DFT results

* the aqueous cleavage of the Hf-O bond of Hf(OH)3-OHf(OH)3 (a cluster model of HfO2) by HO2⁻ (keeping its O-O bond), 3 further explicit waters, etchant at 1 mol/L, a path on which the metal first binds the new group: ωB97M-V/SMD//B3LYP-D4 (remark: this method missed its lab check; includes the metal's uptake of water; the metal may hold too few waters; forms with a further bridge, which can be much lower, were left out) electronic energy of the reactant complex relative to the separated reactants -195.3 kJ/mol, electronic energy of the first transition state relative to the separated reactants (Hf-O forms) -187.7 kJ/mol, electronic energy of the first intermediate relative to the separated reactants (with the bond whole and a new group other than water on the metal) -216.5 kJ/mol, electronic energy of the second transition state relative to the separated reactants (H transfer) -216.4 kJ/mol, electronic energy of the second intermediate relative to the separated reactants (with the bond whole and a new group other than water on the metal) -220.3 kJ/mol, electronic energy of the third transition state relative to the separated reactants (Hf-O breaks) -167.8 kJ/mol
* cleavage of the In–O bond by aqueous F⁻ in the In(OH)2(H2O)-OIn(OH)2(H2O) cluster model of In2O3, microsolvated by 3 extra waters, 1 mol/L etchant, metal binds the entering ligand first: ωB97M-V/SMD//B3LYP-D4 (remark: this method missed its lab check; includes the metal's uptake of water; the metal may hold too few waters; forms with a further bridge, which can be much lower, were left out) electronic energy of the reactant complex relative to the separated reactants -107.8 kJ/mol, electronic energy of the first transition state relative to the separated reactants (In-F forms) -90.3 kJ/mol, electronic energy of the intermediate relative to the separated reactants (with the bond whole and a new group other than water on the metal) -121.9 kJ/mol, electronic energy of the second transition state relative to the separated reactants (In-O breaks) -81.7 kJ/mol, electronic energy of the product complex relative to the separated reactants -88.9 kJ/mol
* the aqueous cleavage of the Si-N bond of Si(NH2)2F-NHSiH3 (a cluster model of silicon nitride) by water, 3 further explicit waters, in pure water, associative path: ωB97M-V/SMD//B3LYP-D4 (remark: this method missed its lab check) electronic energy of the reactant complex relative to the separated reactants -35.1 kJ/mol, electronic energy of the first transition state relative to the separated reactants (Si-O forms) -17.9 kJ/mol, electronic energy of the first intermediate relative to the separated reactants (adduct) -24.8 kJ/mol, electronic energy of the second transition state relative to the separated reactants (3 H transfers) 4.3 kJ/mol, electronic energy of the second intermediate relative to the separated reactants (adduct) -91.8 kJ/mol, electronic energy of the third transition state relative to the separated reactants (H transfer) -24.0 kJ/mol
* the aqueous cleavage of the Si-Si bond of SiHF2-SiH3 (a cluster model of silicon) by water, 3 further explicit waters, in pure water, associative path: ωB97M-V/SMD//B3LYP-D4 (remark: this method missed its lab check) electronic energy of the reactant complex relative to the separated reactants -26.1 kJ/mol, electronic energy of the first transition state relative to the separated reactants (Si-O forms and 2 H transfers) 1.5 kJ/mol, electronic energy of the intermediate relative to the separated reactants (adduct) -27.4 kJ/mol, electronic energy of the second transition state relative to the separated reactants (Si-Si breaks and 3 H transfers) 41.5 kJ/mol, electronic energy of the product complex relative to the separated reactants -141.0 kJ/mol
* the aqueous cleavage of the Hf-O bond of Hf(OH)3-OTi(OH)3 (a cluster model of doped or mixed HfO2) by HF with H3O⁺, 3 further explicit waters, etchant at 1 mol/L, its parts already together, a path on which the metal first binds the new group: ωB97M-V/SMD//B3LYP-D4 (remark: this method missed its lab check; includes the metal's uptake of water; the metal may hold too few waters; forms with a further bridge, which can be much lower, were left out) electronic energy of the reactant complex relative to the separated reactants -176.1 kJ/mol, electronic energy of the first transition state relative to the separated reactants (Hf-F forms) -152.9 kJ/mol, electronic energy of the first intermediate relative to the separated reactants (with the bond whole and a new group other than water on the metal) -226.7 kJ/mol, electronic energy of the second transition state relative to the separated reactants (2 H transfers) -170.3 kJ/mol, electronic energy of the second intermediate relative to the separated reactants (with the bond whole and a new group other than water on the metal) -193.1 kJ/mol, electronic energy of the product complex relative to the separated reactants -184.7 kJ/mol
* aqueous cleavage of the Si-Si bond of Si(SiH3)(PH2)(OH)-SiH3 (a cluster model of silicon with phosphorus) by water, associative mechanism, in pure water, 3 extra water molecules treated explicitly: ωB97M-V/SMD//B3LYP-D4 (remark: this method missed its lab check) electronic energy of the reactant complex relative to the separated reactants -29.7 kJ/mol, electronic energy of the first transition state relative to the separated reactants (Si-O forms and 2 H transfers) 50.4 kJ/mol, electronic energy of the intermediate relative to the separated reactants (adduct) 41.6 kJ/mol, electronic energy of the second transition state relative to the separated reactants (Si-Si breaks and 2 H transfers) 56.2 kJ/mol, electronic energy of the product complex relative to the separated reactants -119.7 kJ/mol
* aqueous cleavage of the Si-O bond of Si(CH2SiH3)(OH)2-OSiH3 (a cluster model of a low-k film or a silane's monolayer) by water, associative mechanism, in pure water, 3 extra water molecules treated explicitly: ωB97M-V/SMD//B3LYP-D4 (remark: this method missed its lab check) electronic energy of the reactant complex relative to the separated reactants -38.9 kJ/mol, electronic energy of the first transition state relative to the separated reactants (Si-O forms and 2 H transfers) 38.2 kJ/mol, electronic energy of the intermediate relative to the separated reactants (adduct) 34.2 kJ/mol, electronic energy of the second transition state relative to the separated reactants (Si-O breaks and H transfer) 42.1 kJ/mol, electronic energy of the product complex relative to the separated reactants -24.4 kJ/mol
* the aqueous cleavage of the Si-N bond of Si(OH)3-NHSi(OH)3 (a cluster model of silicon nitride) by F⁻, 3 further explicit waters, etchant at 1 mol/L, associative path: ωB97M-V/SMD//B3LYP-D4 (remark: this method missed its lab check) electronic energy of the reactant complex relative to the separated reactants -80.1 kJ/mol, electronic energy of the first transition state relative to the separated reactants (Si-F forms) -51.8 kJ/mol, electronic energy of the first intermediate relative to the separated reactants (adduct) -73.3 kJ/mol, electronic energy of the second transition state relative to the separated reactants (H transfer) -31.5 kJ/mol, electronic energy of the second intermediate relative to the separated reactants (adduct) -79.0 kJ/mol, electronic energy of the third transition state relative to the separated reactants (Si-N breaks and H transfer) -56.5 kJ/mol